Task: estimate the DFT (r2SCAN) result for tetragonal Pt3IrLa2Ge4 [P-4m2].
Answer: electrons per atom (filled shells, La 5d) 2.2, band centre from the Fermi level (filled shells, La 5d) -2.93 eV, electrons per atom (filled shells, La 4f) 0.2, band centre from the Fermi level (filled shells, La 4f) -2.26 eV, electrons per atom (filled shells, Ir 5d) 8.0 and band centre from the Fermi level (filled shells, Ir 5d) -3.05 eV

Q: What does DFT (r2SCAN) give for tetragonal AuPd2W [P4/mmm]?
A: The electrons per atom (filled shells, W 5d) is 4.8, the band centre from the Fermi level (filled shells, W 5d) is -2.97 eV, the electrons per atom (filled shells, Pd 4d) is 9.2, the band centre from the Fermi level (filled shells, Pd 4d) is -3.39 eV, the electrons per atom (filled shells, Au 5d) is 9.7 and the band centre from the Fermi level (filled shells, Au 5d) is -4.25 eV.

Task: estimate the r2SCAN+U result for trigonal Mo2InLaO8 [P-3m1].
Answer: electrons per atom (filled shells, La 5d) 1.0, band centre from the valence band top (filled shells, La 5d) -3.53 eV, electrons per atom (filled shells, La 4f) 0.2, band centre from the valence band top (filled shells, La 4f) -2.52 eV, electrons per atom (filled shells, In 5s) 1.9 and band centre from the valence band top (filled shells, In 5s) -1.00 eV

Q: What does r2SCAN+rVV10 give for orthorhombic TiCu2Tl2Te4 [C222]?
A: The electrons per atom (filled shells, Tl 6s) is 1.9, the band centre from the valence band top (filled shells, Tl 6s) is -5.26 eV, the electrons per atom (filled shells, Tl 6p) is 1.0, the electrons per atom (filled shells, Cu 3d) is 9.8, the band centre from the valence band top (filled shells, Cu 3d) is -2.44 eV and the electrons per atom (filled shells, Ti 3d) is 2.9.

Q: What does DFT (r2SCAN) give for monoclinic Ga4BaO7 [C2/c]?
A: The electrons per atom (filled shells, O 2p) is 5.0 and the band centre from the valence band top (filled shells, O 2p) is -2.22 eV.

Q: What does r2SCAN+rVV10 give for tetragonal Sn2AsSe [I4_1/amd]?
A: The electrons per atom (filled shells, Sn 5s) is 1.7, the band centre from the Fermi level (filled shells, Sn 5s) is -6.41 eV, the electrons per atom (filled shells, Sn 5p) is 1.9, the electrons per atom (filled shells, As 4s) is 1.7, the band centre from the Fermi level (filled shells, As 4s) is -10.96 eV and the electrons per atom (filled shells, As 4p) is 3.6.

Task: estimate the DFT (r2SCAN) result for hexagonal Ca10Si3O24S3F2 [P-6].
Answer: electrons per atom (filled shells, Si 3p) 0.9, band centre from the valence band top (filled shells, Si 3p) -3.38 eV, electrons per atom (filled shells, S 3p) 1.2, band centre from the valence band top (filled shells, S 3p) -7.85 eV, electrons per atom (filled shells, O 2p) 5.1 and band centre from the valence band top (filled shells, O 2p) -3.06 eV

Task: estimate the DFT (r2SCAN) result for monoclinic In4Zn2Sr3 [C2/m].
Answer: electrons per atom (filled shells, Zn 3d) 10, band centre from the Fermi level (filled shells, Zn 3d) -7.24 eV, electrons per atom (filled shells, In 5s) 1.5, band centre from the Fermi level (filled shells, In 5s) -5.44 eV, electrons per atom (filled shells, In 5p) 2.9 and band centre from the Fermi level (filled shells, In 5p) -1.74 eV

Q: What does DFT (r2SCAN) give for monoclinic RhMnS4 [P2_1/c]?
A: The electrons per atom (filled shells, Mn 3d) is 6.0, the band centre from the Fermi level (filled shells, Mn 3d) is -1.37 eV, the electrons per atom (filled shells, Rh 4d) is 7.9, the band centre from the Fermi level (filled shells, Rh 4d) is -3.44 eV, the electrons per atom (filled shells, S 3p) is 4.2 and the band centre from the Fermi level (filled shells, S 3p) is -5.16 eV.

Q: What does r2SCAN+rVV10 give for trigonal TiTeSe [P3m1]?
A: The electrons per atom (filled shells, Ti 3d) is 2.8, the band centre from the Fermi level (filled shells, Ti 3d) is -2.78 eV, the electrons per atom (filled shells, Te 5s) is 1.9, the band centre from the Fermi level (filled shells, Te 5s) is -11.25 eV, the electrons per atom (filled shells, Te 5p) is 4.3 and the band centre from the Fermi level (filled shells, Te 5p) is -2.81 eV.

Task: estimate the r2SCAN+rVV10 result for CsAcS2 [R-3m].
Answer: electrons per atom (filled shells, Cs 5p) 5.9, band centre from the valence band top (filled shells, Cs 5p) -7.41 eV, electrons per atom (filled shells, Ac 6d) 1.7, electrons per atom (filled shells, Ac 5f) 0.5, band centre from the valence band top (filled shells, Ac 5f) -1.74 eV and electrons per atom (filled shells, S 3p) 4.9

Q: What does r2SCAN+rVV10 give for triclinic C14H16Cl2GaNP2S2 [P-1]?
A: The electrons per atom (filled shells, N 2p) is 4.3, the band centre from the valence band top (filled shells, N 2p) is -2.57 eV, the electrons per atom (filled shells, H 1s) is 0.7, the band centre from the valence band top (filled shells, H 1s) is -4.82 eV, the electrons per atom (filled shells, Ga 4s) is 0.9 and the band centre from the valence band top (filled shells, Ga 4s) is -7.54 eV.

Q: What does DFT (r2SCAN) give for tetragonal Sn3AgRh4La2 [P-4m2]?
A: The electrons per atom (filled shells, Ag 4d) is 9.8, the band centre from the Fermi level (filled shells, Ag 4d) is -5.00 eV, the electrons per atom (filled shells, Sn 5s) is 1.3, the band centre from the Fermi level (filled shells, Sn 5s) is -7.95 eV, the electrons per atom (filled shells, Sn 5p) is 2.6 and the band centre from the Fermi level (filled shells, Sn 5p) is -3.05 eV.

Task: estimate the r2SCAN+rVV10 result for orthorhombic RaKPS4 [Pnma].
Answer: electrons per atom (filled shells, K 3p) 6.0, band centre from the valence band top (filled shells, K 3p) -13.32 eV, electrons per atom (filled shells, P 3p) 2.8, electrons per atom (filled shells, S 3p) 4.9 and band centre from the valence band top (filled shells, S 3p) -1.99 eV

Q: What does DFT (r2SCAN) give for La2Ir4AlSn3 [P-4m2]?
A: The electrons per atom (filled shells, Al 3p) is 2.0, the band centre from the Fermi level (filled shells, Al 3p) is -3.35 eV, the electrons per atom (filled shells, Sn 5s) is 1.3, the band centre from the Fermi level (filled shells, Sn 5s) is -8.21 eV, the electrons per atom (filled shells, Sn 5p) is 2.6 and the band centre from the Fermi level (filled shells, Sn 5p) is -3.53 eV.

Task: estimate the DFT (r2SCAN) result for La4AgAu3 [Pm].
Answer: electrons per atom (filled shells, La 5d) 2.2, band centre from the Fermi level (filled shells, La 5d) -2.03 eV, electrons per atom (filled shells, La 4f) 0.1, band centre from the Fermi level (filled shells, La 4f) -2.13 eV, electrons per atom (filled shells, Ag 4d) 9.7 and band centre from the Fermi level (filled shells, Ag 4d) -5.33 eV

Task: estimate the DFT (r2SCAN) result for hexagonal InAuLa [P-62m].
Answer: electrons per atom (filled shells, In 5s) 1.2, band centre from the Fermi level (filled shells, In 5s) -5.60 eV, electrons per atom (filled shells, In 5p) 2.2 and band centre from the Fermi level (filled shells, In 5p) -2.37 eV

Q: What does DFT (r2SCAN) give for tetragonal CoZrAs2 [P4/nmm]?
A: The electrons per atom (filled shells, As 4p) is 3.6 and the band centre from the Fermi level (filled shells, As 4p) is -4.46 eV.

Task: estimate the DFT (r2SCAN) result for K2Sn(SO4)2 [R-3m].
Answer: electrons per atom (filled shells, K 3p) 6.0, band centre from the valence band top (filled shells, K 3p) -11.74 eV, electrons per atom (filled shells, Sn 5s) 1.9, band centre from the valence band top (filled shells, Sn 5s) -3.43 eV, electrons per atom (filled shells, Sn 5p) 0.8 and band centre from the valence band top (filled shells, Sn 5p) -4.48 eV

Task: estimate the r2SCAN+U result for trigonal V2URbO8 [P-3m1].
Answer: electrons per atom (filled shells, Rb 4p) 6.0, band centre from the valence band top (filled shells, Rb 4p) -9.08 eV, electrons per atom (filled shells, U 6d) 1.5, band centre from the valence band top (filled shells, U 6d) -3.93 eV, electrons per atom (filled shells, U 5f) 2.5 and band centre from the valence band top (filled shells, U 5f) -1.69 eV

Task: estimate the DFT (r2SCAN) result for triclinic CrAl2S4 [P-1].
Answer: electrons per atom (filled shells, Al 3p) 1.7, electrons per atom (filled shells, Cr 3d) 4.8, band centre from the valence band top (filled shells, Cr 3d) -2.04 eV, electrons per atom (filled shells, S 3p) 4.7 and band centre from the valence band top (filled shells, S 3p) -3.98 eV

Task: estimate the DFT (r2SCAN) result for NiCu2Al3 [Cmmm].
Answer: electrons per atom (filled shells, Ni 3d) 9.0, band centre from the Fermi level (filled shells, Ni 3d) -2.75 eV, electrons per atom (filled shells, Cu 3d) 9.7, band centre from the Fermi level (filled shells, Cu 3d) -4.33 eV, electrons per atom (filled shells, Al 3p) 2.5 and band centre from the Fermi level (filled shells, Al 3p) -4.80 eV

Q: What does r2SCAN+U give for monoclinic VK2RbF6 [P2_1/c]?
A: The electrons per atom (filled shells, F 2p) is 5.7 and the band centre from the valence band top (filled shells, F 2p) is -4.47 eV.

Q: What does DFT (r2SCAN) give for CsKGeF6 [P312]?
A: The electrons per atom (filled shells, Cs 5p) is 6.0, the band centre from the valence band top (filled shells, Cs 5p) is -4.08 eV, the electrons per atom (filled shells, K 3p) is 6.0, the band centre from the valence band top (filled shells, K 3p) is -9.18 eV, the electrons per atom (filled shells, Ge 4s) is 0.5 and the band centre from the valence band top (filled shells, Ge 4s) is -6.09 eV.

Task: estimate the DFT (r2SCAN) result for cubic AlGaLaCa [F-43m].
Answer: electrons per atom (filled shells, La 5d) 2.4, band centre from the Fermi level (filled shells, La 5d) -2.13 eV, electrons per atom (filled shells, La 4f) 0.2, band centre from the Fermi level (filled shells, La 4f) -0.85 eV, electrons per atom (filled shells, Ga 4s) 1.4 and band centre from the Fermi level (filled shells, Ga 4s) -5.95 eV

Q: What does DFT (r2SCAN) give for tetragonal In2AgSc [P4/mmm]?
A: The electrons per atom (filled shells, Sc 3d) is 2.0, the band centre from the Fermi level (filled shells, Sc 3d) is -1.46 eV, the electrons per atom (filled shells, Ag 4d) is 9.8, the band centre from the Fermi level (filled shells, Ag 4d) is -5.00 eV, the electrons per atom (filled shells, In 5s) is 1.2 and the band centre from the Fermi level (filled shells, In 5s) is -5.62 eV.

Q: What does DFT (r2SCAN) give for tetragonal AlPt6Pd [P4/mmm]?
A: The electrons per atom (filled shells, Pd 4d) is 9.3, the band centre from the Fermi level (filled shells, Pd 4d) is -2.72 eV, the electrons per atom (filled shells, Pt 5d) is 9.0, the band centre from the Fermi level (filled shells, Pt 5d) is -3.50 eV, the electrons per atom (filled shells, Al 3p) is 2.1 and the band centre from the Fermi level (filled shells, Al 3p) is -5.11 eV.

Q: What does r2SCAN+rVV10 give for monoclinic ScTlLiCl5 [C2/c]?
A: The electrons per atom (filled shells, Tl 6s) is 2.0, the band centre from the valence band top (filled shells, Tl 6s) is -2.76 eV, the electrons per atom (filled shells, Tl 6p) is 0.7, the electrons per atom (filled shells, Sc 3d) is 1.5, the electrons per atom (filled shells, Cl 3p) is 5.5 and the band centre from the valence band top (filled shells, Cl 3p) is -2.02 eV.

Q: What does DFT (r2SCAN) give for tetragonal Pd2PuSi2 [I4/mmm]?
A: The electrons per atom (filled shells, Si 3p) is 2.8 and the band centre from the Fermi level (filled shells, Si 3p) is -3.44 eV.

Q: What does DFT (r2SCAN) give for hexagonal AlCaGe [P6_3/mmc]?
A: The electrons per atom (filled shells, Al 3p) is 2.3, the band centre from the Fermi level (filled shells, Al 3p) is -3.80 eV, the electrons per atom (filled shells, Ge 4s) is 1.4, the band centre from the Fermi level (filled shells, Ge 4s) is -9.33 eV, the electrons per atom (filled shells, Ge 4p) is 3.6 and the band centre from the Fermi level (filled shells, Ge 4p) is -3.09 eV.

Task: estimate the DFT (r2SCAN) result for monoclinic Au4La2Ca3 [P2_1/c].
Answer: electrons per atom (filled shells, La 5d) 2.4, band centre from the Fermi level (filled shells, La 5d) -1.99 eV, electrons per atom (filled shells, La 4f) 0.1, band centre from the Fermi level (filled shells, La 4f) -2.10 eV, electrons per atom (filled shells, Au 5d) 9.7 and band centre from the Fermi level (filled shells, Au 5d) -4.94 eV

Task: estimate the DFT (r2SCAN) result for Rb3TeF7 [P4/mbm].
Answer: electrons per atom (filled shells, F 2p) 5.7 and band centre from the valence band top (filled shells, F 2p) -3.45 eV